Calculated properties

We ran r²SCAN on an As dangling bond (backed by two Ga) near the interface of Al2O3 on As-terminated GaAs(001) (0.7 Å into the GaAs from interface 1, the upper As-terminated (001) face of GaAs against Al2O3, total charge +1, reaction: As-H + H in a bond of the channel → bare As + H2) (remark: one path at one site in one model; the bonds that change differ from those named; an end point may not be fully relaxed; the path dips below its start; the reactants have a lower arrangement; not checked against measurements) and found that its energy of the initial state relative to the neutral dangling bond alone, H2 in the gas and a hole at the valence edge of GaAs is 0.12 eV.